DFT results

At the PBE level, BaPtGe [P213] shows a density of states within about 0.4 eV of the Fermi level of 0.289 states/eV per atom.
According to rev-vdW-DF2, GeSi$_{5}$C$_{5}$Sn [P3m1] ((0001) biaxial strain, ε = +2.4%) has a density of states within about 0.4 eV of the Fermi level of 0.162 states/eV per atom, an energy relative to the unstrained cell of 19.41 meV/atom and a mean in-plane stress, positive in tension of 9.551 GPa.
According to LDA, VMo$_{4}$Si$_{10}$ [I4/mmm] has a density of states within about 0.4 eV of the Fermi level of 0.208 states/eV per atom.
At the PBE level, RuCo$_{3}$Si$_{8}$ [C2/m] (4.5 GPa) shows a density of states within about 0.4 eV of the Fermi level of 0.409 states/eV per atom.
According to PBE, ScHfMo2Ga2 [Amm2] (+3% uniaxial strain along [010], other dimensions held) (remark: doubtful: the average over energy may be far from the value at the Fermi level itself, and can even change the other way) has a density of states within about 0.4 eV of the Fermi level of 0.727 states/eV per atom.
According to r2SCAN, In$_{6}$PAs$_{2}$Sb$_{3}$ [Cm] has a density of states within about 0.4 eV of the Fermi level of 0.396 states/eV per atom.
At the PBE level, Ir5CoAl6 [Cmmm] shows a density of states within about 0.4 eV of the Fermi level of 0.250 states/eV per atom, a spin polarisation near the Fermi level of 26.06 % and a largest spin moment on one atom of 0.669 μB.
At the PBEsol level, TaW3S4Se4 [P3m1] (-1.5% uniaxial strain along [1-100]) shows a density of states within about 0.4 eV of the Fermi level of 0.193 states/eV per atom.
At the PBEsol+D3(BJ) level, ordered NaGaSe$_{1.5}$Te$_{0.5}$ [P3m1] shows a density of states within about 0.4 eV of the Fermi level of 0.602 states/eV per atom.
At the PBEsol level, TaSi$_{5}$C$_{5}$Sn [P3] (-1.5% uniaxial strain parallel to [11-20]) shows a density of states within about 0.4 eV of the Fermi level of 0.233 states/eV per atom.
At the PBEsol level, Fe2CoNi [P4/mmm] (+4.5% shear strain between [001] and [100]) (remark: doubtful) shows a density of states within about 0.4 eV of the Fermi level of 1.076 states/eV per atom, a spin polarisation near the Fermi level of -68.20 % and an energy relative to the unstrained cell of 7.934 meV/atom.
According to r2SCAN, Ti4Si3Ge [Pmmm] has a density of states within about 0.4 eV of the Fermi level of 0.567 states/eV per atom.